Calculated properties

MoZrCN (space group P3m1, no. 156), +4.5% shear strain between [0001] and [11-20]
functional: DFT-PBEsol
density of states within about 0.2 eV of the Fermi level: 0.695 states/eV per atom
mean Fermi velocity: 3.215 10⁵ m/s
energy relative to the unstrained cell: 12.21 meV/atom
shear stress: 7.459 GPa

CoCu2Al3 (space group P4/mmm)
functional: DFT (LDA)
density of states within about 0.2 eV of the Fermi level: 0.431 states/eV per atom
largest spin moment on one atom: 0.000 μB

hafnium nickel silicide HfNiSi2 (space group P4/mmm, no. 123)
functional: DFT-PBE
density of states within about 0.2 eV of the Fermi level: 0.460 states/eV per atom
mean Fermi velocity: 5.068 10⁵ m/s

hexagonal close-packed Ti, -2.4% biaxial strain in the (0001) plane
functional: DFT-PBEsol
density of states within about 0.2 eV of the Fermi level: 1.089 states/eV per atom
mean Fermi velocity: 2.661 10⁵ m/s